DFT results

Within revPBE+D3(BJ), C_N in gamma-trigermanium tetranitride (Fd-3m) (C doping level: 12.5%) is found to have a net spin magnetization integrated over the cell of 0.965 μB and a highest spin moment of any atom of 0.182 μB.
The (0 1 0) surface plane of alpha-PbO2-type germanium(IV) oxide (film 8.1 angstroms in thickness) was studied in WC (remark: doubtful: it includes the strain energy of another functional's geometry), where its specific surface energy equals 1.62 J m⁻².
Within r²SCAN+SOC, a 2D slab of 1T-TiSSe (P3m1) (3L) is found to have an E_vac − EF of 5.59 eV.
Neutral Vac_Zn in zinc telluride (I-4m2) ((001)-oriented, in-plane biaxial strain of -1%, supercell size 32 atoms) was studied in GGA-PBE, where its net spin magnetization integrated over the cell equals 0.011 μB and its highest spin moment of any atom equals 0.001 μB.
GaAl6As5Sb2 (Cm) was studied in PW91, where its calculated largest gap near EF equals 0.215 eV and its calculated E_gap (HOMO-LUMO) equals 0.215 eV.
Al_Si in orthorhombic palladium monosilicide (substituted fraction x = 1/16) was studied in GGA-PBEsol, where its density of electronic states g(E) within roughly 0.4 eV on either side of the Fermi level equals 0.259 states/eV per atom.
Within vdW-DF, the (11-20) surface plane of ordered Hf0.25Zr0.75N (P-6m2) (film 7.9 angstroms in thickness) (remark: doubtful: it includes the strain energy of another functional's geometry) is found to have a specific surface energy of 2.58 J m⁻².
Within r²SCAN+rVV10, a 2D slab of GaNbS2Se2 (Pm) (2L) (remark: doubtful: the smearing may have much effect on the result) is found to have an ionization potential of 5.50 eV.
SnGe2Se3 (P3m1) was studied in SevenNet-l3i5 (machine-learned potential), where its E_f equals -0.29 eV atom⁻¹.
Within HSE, the (11-20) surface of Cd2SSe (P3m1) (6.3 Å film) is found to have a calculated lowest direct bandgap of 2.865 eV.
Within HSE06@PBE, CdZnS2 (R3m) is found to have a calculated bandgap of 2.31 eV.
Within PBE+D3(BJ), ordered In0.5Ga0.5Se0.5Te0.5 (Cm) is found to have a calculated lowest direct bandgap of 0.150 eV.
Within LDA (VWN), the (11-20) surface plane of NiAl2 (P-3m1) (film 7.0 angstroms in thickness) is found to have a density of electronic states g(E) within roughly 0.2 eV on either side of the Fermi level of 0.564 states/eV per atom.
Within SevenNet-0 (machine-learned potential), neutral Vac_Zr in ordered Hf0.5Zr0.5O2 (P-4m2) (in-plane strain: -0.75% biaxial, plane: (001), cell size: 24 atoms, μi = μi(pure element)) is found to have a formation energy E_f of 14.97 eV.
Within PBE+D3(BJ), a 2D slab of Ti2AsPCl2 (Pm) (1L) is found to have a calculated lowest direct bandgap of 0.707 eV.
Within RPBE, GaAlN2 (P3m1) is found to have a calculated lowest direct bandgap of 3.007 eV.
Within r²SCAN, the (11-20) surface plane of TaVC (P3m1) (film 7.6 angstroms in thickness) (remark: doubtful: it includes the strain energy of another functional's geometry) is found to have a specific surface energy of 3.51 J m⁻².
Within GGA-PBE, neutral Vac_Ti in Ti2CoNiSi8 (Cmmm) (cell size N_atoms = 24) is found to have a density of electronic states g(E) within roughly 0.4 eV on either side of the Fermi level of 0.417 states/eV per atom.
Pb_Ga in Ga3ScAl2N6 (P31m) (Pb doping level: 11.1%) was studied in GGA-PBE, where its net spin magnetization integrated over the cell equals 0.924 μB and its highest spin moment of any atom equals 0.135 μB.
Within GGA-PBEsol, Zr3WRu2Si3 (Amm2) is found to have an E_f of -0.87 eV atom⁻¹.
Within PET-OMAD-S (machine-learned potential), the (11-20) surface plane of ordered Sn0.5Ge0.5S0.5Te0.5 (R3m) (film 6.2 angstroms in thickness) is found to have a specific surface energy of 0.46 J m⁻².
The (0 1 0) surface plane of RbInBr4 (P21/c) (film 7.2 angstroms in thickness) was studied in GGA-PBEsol, where its mean distance to the closest neighbouring atom equals 2.667 Å, its distance between the top and bottom atomic planes of the slab equals 6.726 Å and its shortest interatomic distance equals 2.521 Å.
Within GGA-PBE, SnZnSSe (P3m1) is found to have an atomic volume of 29.3 Å³/atom.
The (11-20) surface plane of RbLiO (P63/mmc) (film 6.8 angstroms in thickness) was studied in HSE06@PBE, where its calculated lowest direct bandgap equals 2.254 eV.
Within HSE03, a 2D slab of gallium monotelluride is found to have an electron affinity (EA) of 3.59 eV.
TlIn (R-3m) was studied in GGA-PBE, where its atomic volume equals 28.9 Å³/atom.
Ge substituting for Al (site 4 of 4) in Al4P3Sb (R3m) (1 in 16) was studied in rVV10 (remark: doubtful: it includes the strain energy of another functional's geometry), where its ΔE_sub equals 1.87 eV.
GeSb2Te4 (R3m) was studied in rev-vdW-DF2, where its atomic volume equals 32.1 Å³/atom.
Within GGA-PBEsol, Sn_Ga in ordered Sc0.25In0.5Ga0.25N (P3m1) (substituted fraction x = 1/4) is found to have a calculated largest gap near EF of 0.321 eV and a calculated E_gap (HOMO-LUMO) of 0.000 eV.
Te_As in ordered Ga0.5Al0.5As0.5Sb0.5 (R3m) (substituted fraction x = 1/7) was studied in GGA-PBE (remark: doubtful: it includes the strain energy of another functional's geometry), where its ΔE_sub equals 0.79 eV.
Neutral Sb_Ga (next to 1 N) in Ga2Al2N3Sb (Pm) (cell size N_atoms = 32) was studied in r²SCAN, where its mean outward NN displacement Δr around the defect equals -0.093 Å and its max. displacement of host atoms equals 0.255 Å.
Sb_W in ordered W0.5Mo0.5SSe (P-6m2) (substituted fraction x = 1/4) was studied in GGA-PBE (remark: doubtful: it includes the strain energy of another functional's geometry), where its ΔE_sub equals 4.81 eV.